First-principles data

* bare W(110) versus amorphous Si₃N₄ with 4.3 NH₂ and 4.3 NH per nm², initial uptake of MoOF4 after the inhibitor (dimethylamino)trimethylsilane (100 Pa; a full layer wherever it stays), precursor pressure of 10 Pa: transition-state theory on optB88-vdW//r2SCAN+rVV10 (no better than guessing on published processes) (remark: r2SCAN+rVV10 missed its lab check on sticking probabilities; first steps on ideal surfaces, not a film's selectivity; one patch of a glass that a learned potential made; the slab has a lower form; this approach missed its lab check on selectivity; uptake on W(110) may be too low) log10 uptake rate on W(110) minus log10 uptake rate on Si₃N₄ at 550 °C 0.0